First-principles data

crystal  symmetry  functional  result
MgZnHg4Se6  Cm  HSE06  cell length a 7.420 Å; unit cell dimension b 12.84 Å; c-axis length 7.421 Å; crystallographic density D_x 6.799 g/cc; average nearest-neighbor distance 2.564 Å; β angle of the conventional unit cell 109.3 degrees
tetragonal Co2PdSi2  P4/mbm, tetragonal  r²SCAN  cell length a 6.628 Å; c-axis length 2.626 Å; crystallographic density D_x 8.073 g/cc; average nearest-neighbor distance 2.378 Å; minimum first-shell coordination distance d_min of Si 2.342 Å; distance from Si to its farthest first-shell neighbor 2.827 Å